r2SCAN run on CaY2O4 (Cmcm), self-trapped hole finished: polaron binding energy = 0.55 eV, level energy relative to the VBM (E − E_VBM) = 1.74 eV, strain energy of the distorted lattice = 1.19 eV
r2SCAN run on orthorhombic CaH2(100) surface, top layer H, then H and Ca, from the bulk band edges finished: conduction band minimum below the vacuum level = 2.07 eV